{"formula": "bare tetragonal SrTiO3(001), TiO2-ended", "case": "ordered monolayer of the carboxylic acid C19H38O2 (R-COOH → RCOO* + H*, R = octadecyl, H* on a surface anion), 4.95 molecules per nm², 3 per cell", "xc": "optB88-vdW on rev-vdW-DF2 geometries", "remark": "this kind of calculation missed its lab check; such changes were mostly too negative", "work function shift relative to the uncoated surface, from the vacuum potential step in the absence of band bending [eV]": -0.77}
{"formula": "the aqueous cleavage of the Si-N bond of SiF3-NHBH2 (a cluster model of SiBN) by HF with H3O⁺", "case": "3 further explicit waters, etchant at 1 mol/L, its parts already together, associative path", "xc": "LC-ωPBE-D3(BJ)/SMD//B3LYP-D4", "remark": "this method missed its lab check; the change with temperature is unreliable; ωB97M-V's Si-N barriers are far below those from measured etch rates", "log10 of the pseudo-first-order Eyring rate constant per bond in s⁻¹ at 80 °C and 1 mol/L preassociated etchant": 2.5}
{"formula": "fully strained Al0.25Ga0.75N epilayer on GaN(0001)", "case": "Ga atom (bonded to 1 H at 1.83 Å and 4 N at 1.97 to 2.03 Å; bonded to the added H; 1.6 Å into the GaN from the interface at the N face (000-1) of GaN) at interstitial H (charge -1; 2.3 Å into the GaN from the interface at the N face (000-1) of GaN) in a stack", "xc": "PBEsol ΔSCF on HSE06 geometries", "remark": "atoms' shifts narrowly missed their lab check; one small model of the interface; the alloy is an ordered stand-in", "Ga 2p CLS vs. the same atom with the defect absent [eV]": -0.68, "Ga 2p ΔBE, initial-state part (with defect minus without, same atom) [eV]": -0.65, "final-state contribution to the Ga 2p core-level shift relative to the same atom without the defect [eV]": -0.03}
{"formula": "otherwise H-covered 3C-SiC(001)-2×1", "case": "reaction SiCl4(g) → SiCl3* + Cl* (dissociative adsorption) at the two atoms of one dimer (bare Si and bare Si), 1.52 nm² cell", "xc": "HSE06-D3(BJ)//r2SCAN+rVV10", "remark": "r2SCAN+rVV10 missed its lab check on barriers", "barrier height referenced to the adsorbed state [eV]": 0.12, "relative energy of the transition state (zero = separated reactants) [eV]": -0.53, "barrier for the reverse reaction [eV]": 2.79, "max(Ej − Ei) over all states i and later states j of the reaction path [eV]": 0.12}
{"formula": "silicon dangling bond back-bonded to three silicon atoms near the interface of HfO2 with Si(001)", "case": "0.7 Å into the Si from interface 2, the lower (001) face of Si against HfO2, total charge 0, reaction: Si-H → H in one of that atom's back bonds", "xc": "HISS + transition-state theory with a kT/h prefactor", "remark": "one path at one site in one model; the same calculation in HSE06 missed its lab check", "lg(kf/s⁻¹), ZPE-corrected, at 125 °C": -4.7, "lg(kf/s⁻¹), ZPE-corrected, at 400 °C": 2.7}
{"formula": "OH on Se's site in free-standing monolayer GeSe (puckered)", "xc": "HSE06", "most positive stable charge state [e]": 1, "minimum stable charge state [e]": -1}
{"formula": "nitrogen on the oxygen site with added hydrogen near the interface of a-HfO2 on a-In3GaZn2O8", "case": "2.6 Å into the amorphous In3GaZn2O8 from interface 1", "xc": "HSE06", "remark": "one site in one model; the passivant doesn't stay bonded at the defect; this method missed its lab check", "one third of the trace of the 14N hyperfine tensor A, atom with the most spin, charge state +1 [MHz]": 27.0}
{"formula": "t-Hf0.5Zr0.5O2 (110) slab in vacuum (P42/nmc, 6 cation layers)", "case": "indexed on a 3.6 × 3.6 × 5.2 Å cell, Hf and Zr in alternate planes, with 1 × (O replaced by 2 Cl) on each face per 26 Å² cell", "xc": "LDA on r2SCAN+rVV10 geometries", "remark": "not checked against measurements; the film left that phase as it relaxed, and what it became depends on the search", "surface excess energy per unit area, averaged over the top and bottom surfaces and referenced to the crystal and free HCl and H2O at 0 K [J m⁻²]": 0.781, "formation energy relative to bulk monoclinic P21/c and gas-phase HCl and H2O at 0 K [meV per cation]": 297.6, "absolute electrostatic potential energy difference between the vacuum regions on either side of the slab [eV]": 0.10}
{"formula": "low-cristobalite SiO2(101) (single-silanol coverage: 4.9 nm⁻²)", "case": "band of the O-H stretch of OH bonded to Hf (the higher in wavenumber of 2 such; one mode per cell) at the reacting site after the step Hf-O-H* + SiMe3(NMe2) → Hf-O-SiMe3* + HNMe2 (earlier: HfCl4 binds at O-H and loses Cl as HCl, then H2O replaces the grafted group's Cl with OH, releasing HCl (three times)), 1.6 nm² cell", "xc": "rev-vdW-DF2", "remark": "not checked against measurements; another conformer than in r2SCAN+rVV10; the product may have lower forms", "infrared intensity I⊥ (per cell, field perpendicular to the surface plane) [km/mol]": 2.9}
{"formula": "titanium carbide", "sg": "No. 225", "case": "vacancy-assisted indium migration, on C's site, paired with a vacancy of C", "xc": "optB86b-vdW on r2SCAN geometries", "remark": "the same calculation in r2SCAN missed its lab check", "activation energy of diffusion at a fixed vacancy concentration [eV]": 2.98}
{"formula": "pristine monoclinic HfO2(001)", "case": "O atom (bonded to C, and to Hf of the surface) of intact adsorbed HCOOH, coverage 0.95 per nm²", "xc": "PBEsol ΔSCF on r2SCAN+rVV10 geometries", "remark": "its lab check passed, but had no case like this; the surface is metastable, as it has a lower form; at best metastable, as a reacted form is lower; a bond of the surface opens", "O 1s BE (vs. E_vac of the adsorbate-free surface, one-point calibration to experiment) [eV]": 537.49, "binding energy offset of the oxygen 1s photoemission peak from the substrate's own peak [eV]": 1.31}
{"formula": "diffusion of the pair of substitutional S and a vacancy on Al sites along the Σ3 (112)[1-10] symmetric tilt grain boundary in CsCl-type NiAl", "xc": "PBEsol", "remark": "not checked against measurements; may depend on the cell's width; the defect's lowest form includes an antisite, and might come apart", "E_segr vs the same defect in bulk NiAl (<0 = bound) [eV]": -0.69}
{"formula": "In-Ga-O in the amorphous phase (In:Ga at. ratio 2:1)", "case": "O atom (neighbours In at 2.00 Å (which has 5 O), In at 2.09 Å (5 O), In at 2.13 Å (6 O)), defect-free, quenched sample 7, 1 eV broadening, energy scale calibrated to ZnO's measured peak", "xc": "r2SCAN with a full core hole", "remark": "not checked against measurements; a learned potential made the glass", "O K-edge σ_abs at peak 1 of 2 [Mb]": 0.95, "X-ray absorption cross-section σ at the 2nd of 2 O K-edge peaks [Mb]": 0.75}
{"formula": "amorphous multicomponent oxide with In, Ga and Zn cations in a mole ratio of 2:3:1", "case": "O atom (neighbours Ga at 1.82 Å (which has 4 O), Ga at 1.84 Å (4 O), In at 2.25 Å (6 O)), defect-free, quenched sample 3", "xc": "r2SCAN ΔSCF", "remark": "not checked against measurements; a learned potential made the glass", "O 1s binding energy relative to the average for oxygen in the defect-free film [eV]": 0.04}
{"formula": "clean GaAs(110) slab", "case": "surface As atom (bonded to 3 Ga, and to B of the adsorbate; 0.2 Å below the adsorbate-free surface's top heavy atom) beside intact adsorbed BF3, coverage 0.74 per nm²", "xc": "r2SCAN ΔSCF on r2SCAN+rVV10 geometries", "remark": "its lab check passed, but had no case like this; its calibration, in a metal, may not carry over", "As 3d5/2 BE (vs. E_vac of the adsorbate-free surface, one-point calibration to experiment) [eV]": 45.82}
{"formula": "Al3Ir", "sg": "No. 194", "case": "suspended 0.45 nm diameter [0001]-oriented nanowire, 8 atoms per repeat, as Al6Ir2, 300 K, current along the wire", "xc": "PBEsol on rescaled r2SCAN geometries", "remark": "not checked against measurements; partly reconstructed from the ideal cut; run without spin, though it may be magnetic", "ballistic Landauer conductance [G₀]": 2.55, "specific ballistic conductance Gb/A [×10¹⁵ S/m²]": 1.25, "bulk-normalized ballistic conductance per area": 3.19, "ratio of electrical conductivity to that of the bulk for a common constant relaxation time": 3.98}